Computed values

Formula; Symmetry; Theory; K0 [GPa]
CaCs2Se2; Ibam, #72; DFT (PBEsol); 18
Na5CuSbAs; R3m; PET-MAD-S 1.6 (machine-learned potential); 25
CuKS; Pnma, #62; DFT (PBEsol); 19
Al2Ga3In2P7; R3m, #160; DFT (PBEsol); 79
Cu2GaNi2Zr; Imm2, #44; PET-OMat-S (machine-learned potential); 147
LaSb2SrZn2; P-3m1, #164; DFT (PBEsol); 53
half-Heusler LaPtBi; F-43m; PET-OMAD-S (machine-learned potential); 76
Li2AgPO4; I-42m; PET-MAD-S 1.6 (machine-learned potential); 74